Task: estimate the rev-vdW-DF2 result for the point defect Sc_Nb in C15 NbCr2 (site fraction 1/8).
Answer: density of states within about 0.4 eV of the Fermi level 0.980 states/eV per atom

Task: estimate the optB88-vdW result for the point defect Va_Ni^× in TiV2NiSi2 in R-3m, No. 166 (24-atom supercell).
Answer: density of states within about 0.4 eV of the Fermi level 1.079 states/eV per atom

Q: What does AM05 give for the point defect Sb_Sn in Nb6FeSn2 in P31m, No. 157 (site fraction 1/6)?
A: The density of states within about 0.4 eV of the Fermi level is 0.787 states/eV per atom.

Task: estimate the r²SCAN result for Ca6RuO8 in I4/mmm, No. 139 (remark: doubtful: the average over energy may be far from the value at the Fermi level itself, and can even change the other way).
Answer: density of states within about 0.4 eV of the Fermi level 0.207 states/eV per atom and spin polarisation near the Fermi level -99.95 %

Task: estimate the PBEsol result for a neutral Pd vacancy (next to 8 Pd and 4 Ta) in TaPd7 in C2/m (32-atom cell).
Answer: density of states within about 0.4 eV of the Fermi level 0.599 states/eV per atom

Task: estimate the mTASK result for the point defect Cl_O in Hf2O in Pnnm, No. 58 (site fraction 1/8).
Answer: density of states within about 0.4 eV of the Fermi level 0.273 states/eV per atom

Task: estimate the r²SCAN result for Au substituting for Pd (site 2 of 2) in NaPd3Ge2 in Imma (1 in 18).
Answer: density of states within about 0.4 eV of the Fermi level 0.232 states/eV per atom

Task: estimate the PBEsol result for the point defect Ga_Co in L12 TiCo3 (site fraction 1/24).
Answer: density of states within about 0.4 eV of the Fermi level 1.270 states/eV per atom, spin polarisation near the Fermi level -20.91 % and largest spin moment on one atom 0.581 μB

Q: What does r²SCAN give for the point defect Va_Al^× (4-fold site) in SrAl3Si in I4mm, No. 107 (45-atom supercell)?
A: The density of states within about 0.4 eV of the Fermi level is 0.328 states/eV per atom.

Q: What does HISS give for the point defect Ga_In^× (next to 9 In and 2 Sn) in In6GaSn2 in C2/m, No. 12 (27-atom supercell)?
A: The density of states within about 0.4 eV of the Fermi level is 0.394 states/eV per atom.

Q: What does r²SCAN give for the point defect Sn_In in Mg2TiRh4In in P4/mmm, No. 123 (site fraction 1/4)?
A: The density of states within about 0.4 eV of the Fermi level is 0.245 states/eV per atom.

Task: estimate the PBEsol result for the point defect Li_Ag in PtAgCu8Al2 in P1, No. 1 (site fraction 1/4).
Answer: density of states within about 0.4 eV of the Fermi level 0.278 states/eV per atom

Task: estimate the PBEsol result for the point defect Ir_Pt in PtNiCu2Al6 in Cm, No. 8 (site fraction 1/4).
Answer: density of states within about 0.4 eV of the Fermi level 0.223 states/eV per atom

Q: What does r²SCAN give for the point defect Li_Zn in Y5Zn2Bi in I4/mcm, No. 140 (site fraction 1/8)?
A: The density of states within about 0.4 eV of the Fermi level is 0.823 states/eV per atom.

Q: What does PBEsol give for FeCo7 in Fm-3m?
A: The density of states within about 0.4 eV of the Fermi level is 1.132 states/eV per atom, the spin polarisation near the Fermi level is -48.36 % and the largest spin moment on one atom is 2.530 μB.

Task: estimate the PBEsol result for the point defect Zn_Ge (next to 4 Ni, 4 Pd and 1 Ti) in TiPdNi2Ge2 in P4mm, No. 99 (site fraction 1/8).
Answer: density of states within about 0.4 eV of the Fermi level 0.889 states/eV per atom, net spin moment of the cell 0.000 μB and largest spin moment on one atom 0.000 μB

Q: What does r²SCAN give for the point defect Va_Mo^× (site 2 of 2) in W5Mo3 in P4/mmm, No. 123 (32-atom supercell)?
A: The density of states within about 0.4 eV of the Fermi level is 0.543 states/eV per atom.

Q: What does GAM give for Mo6CdS8 in R-3, No. 148?
A: The density of states within about 0.4 eV of the Fermi level is 0.569 states/eV per atom.

Q: What does r2SCAN+D3(BJ) give for the point defect Va_Pt^× (next to 12 Pt) in Pt3Cu in C2/m, No. 12 (36-atom supercell)?
A: The density of states within about 0.4 eV of the Fermi level is 0.974 states/eV per atom.

Q: What does r2SCAN+rVV10 give for La2Ni3Zn5 in P-4m2?
A: The density of states within about 0.4 eV of the Fermi level is 0.628 states/eV per atom.

Task: estimate the r²SCAN result for PdCuZn2 in P4/mmm, No. 123.
Answer: density of states within about 0.4 eV of the Fermi level 0.311 states/eV per atom

Task: estimate the TM result for ScZr5N6 in C2/m, No. 12.
Answer: density of states within about 0.4 eV of the Fermi level 0.308 states/eV per atom

Task: estimate the SCAN+rVV10 result for Ta2Se in P4/nmm, No. 129.
Answer: density of states within about 0.4 eV of the Fermi level 0.555 states/eV per atom

Task: estimate the HSEsol result for the point defect Cd_Y in Y2BiO2 in I4/mmm, No. 139 (25% Cd substitution).
Answer: density of states within about 0.4 eV of the Fermi level 0.165 states/eV per atom